Q: What does PET-OMat-S (machine-learned potential) give for IrRh$_{2}$Al$_{3}$ in C2/m, #12?
A: The shear modulus (VRH average) is 93.93 GPa, the Hill Young's modulus E$_{H}$ is 243.9 GPa, the polycrystalline Poisson's ratio ν (Hill average) is 0.298, the v$_{L}$ (polycrystal) is 5.784 km/s, the isotropic aggregate V$_{S}$ is 3.102 km/s and the Debye temperature from elastic wave velocities is 432.3 K.

Task: estimate the SevenNet-0 (machine-learned potential) result for Ca$_{4}$BiSbO in Cmcm, #63.
Answer: shear modulus (VRH average) 20.14 GPa, Hill Young's modulus E$_{H}$ 52.14 GPa, maximum zone-centre vibrational frequency of the computational cell 324.8 cm⁻¹, energy of mixing ΔE$_{mix}$ (reference states: Ca$_{4}$Sb$_{2}$O and Ca$_{4}$Bi$_{2}$O, both in space group I4/mmm) 2.465 meV/atom, polycrystalline Poisson's ratio ν (Hill average) 0.295 and v$_{L}$ (polycrystal) 3.910 km/s